formula  symmetry  method  formation energy [eV per atom]
iridium diselenide  P$\bar{3}$m1, #164  DFT-r2SCAN  -0.31
Ru$_{2}$Be$_{17}$  R$\bar{3}$m, #166  DFT-r2SCAN  -0.19
NiCoScF$_{7}$  Cc, #9  r2SCAN+U  -3.08
Cu$_{13}$Ta$_{4}$Ni$_{2}$WS$_{20}$  P$\bar{4}$2m, #111  r2SCAN+rVV10  -0.65